| Compound | Symmetry | Case | Theory | Remark | Result |
|---|---|---|---|---|---|
| Mg4Se3Te | Cm | +1% uniaxial strain along [010], other dimensions held | DFT-r2SCAN | - | E_strain 0.604 meV atom⁻¹; uniaxial tensile stress (negative in compression) 0.685 GPa |
| BaIrSnO₆ | P312 | - | DFT-HSE06 | not the ground state | bulk elastic modulus 92 GPa |
| Sc₂SnSe | R3̄m | - | DFT-PBEsol | - | calculated E_gap 0.0 eV |
| CdSnBi2 | I-42d | - | PET-OMAD-S (machine-learned potential) | - | elastic stiffness c44 15.05 GPa; VRH Poisson's ratio 0.359; polycrystalline longitudinal sound velocity 2.649 km/s; polycrystalline transverse sound velocity 1.243 km/s; Θ_D (elastic) 124.5 K |
| BeAl₂Te₄ | I4̄ | - | r²SCAN+rVV10 | - | directional harmonic mean hole mass ⟨1/m_h*⟩⁻¹ 0.347 mₑ |
| ordered Mg₀.₄Zn₀.₆Se₀.₆Te₀.₄ | R3m | - | vdW-DF3-opt2 | - | average electron effective mass 0.11 mₑ |
| ordered SnSe₀.₇₅S₁.₂₅ | Cm | - | rVV10 | - | bulk elastic modulus 35 GPa |
| MoRuRhSi | I4/mmm | - | MS-PBEl | - | average volume per atom 13 Å^3/atom |
| 1T-ZrTe2 | P-3m1 | +1% uniaxial strain along [11-20] | HSE06+D3(BJ) | - | average volume per atom 28 Å^3/atom |
| ordered Cs₀.₅K₀.₅NaS | P4mm | - | DFT-PBEsol | - | average volume per atom 28 Å^3/atom |
| Ca₂Pt₂Ga | Immm | constrained to the Ca₂Pt₂Sn lattice | DFT-PBEsol | - | density of states within about 0.2 eV of the Fermi energy 0.455 states/eV per atom; intraband plasma frequency ω_p (isotropic average) 4.713 eV; directionally averaged resistivity–mean free path product 14.78 10⁻¹⁶ Ω m² |
| Mg2SnGeAs4 | I-4 | - | DFT-r2SCAN | - | density 4.284 g/cc; average nearest-neighbor distance 2.507 Å; lattice parameter along the a axis 6.022 Å; length of lattice vector c 11.54 Å; mean distance between the magnesium site and the 4 closest atoms 2.619 Å |
| CuGa₄AlTe₈ | P4̄2m | - | r²SCAN+rVV10+SOC | - | calculated E_gap 0.3 eV |
| Ta₂Pd | I4/mcm | - | DFT-r2SCAN | - | ρ_ph(300 K) in the ab plane 94.90 μΩ cm; c-axis ρ_e-ph at 300 K 44.12 μΩ cm; EPC constant λ 0.789; electron MFP at 300 K 2.131 nm |
| CuInPbTe3Se | P1 | - | PET-OMAD-S (machine-learned potential) | - | average volume per atom 31 Å^3/atom |
| NiAs-type ScTe | - | - | DFT-r2SCAN | - | room-temperature resistivity 44 μΩ cm |
| Ba₄Tl₃InSb₄ | Cm | - | DFT-r2SCAN | - | lattice parameter along the a axis 24.11 Å; lattice parameter b 4.879 Å; length of lattice vector c 8.445 Å; density 6.298 g/cc; average nearest-neighbor distance 3.214 Å; angle β between the conventional lattice vectors a and c 110.5 degrees |
| Al₅N₂AsSb₂ | R3m | - | DFT-r2SCAN | - | average volume per atom 19 Å^3/atom |
| Zr₂WAu | Fm3̄m | - | EAM (force field) | - | average volume per atom 21 Å^3/atom |
| Li2InO2F | P-3m1 | - | DFT-PBEsol | without LO-TO splitting | highest optical phonon frequency at Γ 553 1/cm |
| Ba₄Pd₂CuAuP₄ | Imm2 | - | DFT-PBEsol | - | enthalpy of formation -0.9 eV/atom |
| Sr₂ZnGa₃ | Cm | - | DFT-r2SCAN | - | density of states within about 0.2 eV of the Fermi energy 0.325 states/eV per atom |
| ordered TiGa₀.₂Al₀.₈ | P4/mmm | - | DFT-PBEsol | - | room-temperature resistivity 20 μΩ cm |
| ordered Sn₀.₀₆₂₅Ge₀.₇₅Si₀.₁₈₇₅ | P3m1 | +3% biaxial strain parallel to (0001) | DFT-PBEsol | - | wavenumber of the lowest-lying optical phonon at the Brillouin zone centre (negative if imaginary) 31.32 1/cm |
| Na₂YInO₄ | P2/m | - | DFT-r2SCAN | doubtful | directional harmonic mean hole mass ⟨1/m_h*⟩⁻¹ 1.403 mₑ |
| In4Al2PBi5 | P3m1 | - | DFT-PBEsol | - | enthalpy of formation 0.1 eV/atom |
| KNa₂P | Fm3̄m | - | DFT-HSE06 | - | average electron effective mass 0.15 mₑ |
| TiGeSi | C2/m | - | DFT-r2SCAN | - | average volume per atom 15 Å^3/atom |
| VTaNbC₃ | C2 | - | DFT-PBEsol | - | average volume per atom 10 Å^3/atom |
| Au₃Ag | I4/mmm | - | vdW-DF3-opt2 | - | calculated E_gap 0.0 eV |
| BaLa₂TiO₆ | C2/m | - | MACE-MPA-0+D3(BJ) (machine-learned potential) | - | average volume per atom 16 Å^3/atom |
| Ti₂MnFePt₄ | Cmmm | - | DFT-r2SCAN | - | average distance from Mn to its 12 nearest neighbors 2.753 Å |